{"compound": "adsorbed Pt monomer on compressively strained Rh(111) (3%, biaxial)", "method": "GGA-PBEsol", "shortest adatom–Rh bond length at the global-minimum site [Å]": 2.52, "adatom height at the lowest-energy site, relative to the outermost atom of the clean surface [Å]": 2.04, "Bader charge q in the most favorable site [e]": -0.19, "magnitude of the adatom's Hirshfeld magnetic moment (spin only) at the lowest-energy site [μ_B]": 0.00, "ΔE(hcp − fcc) [eV]": 0.073}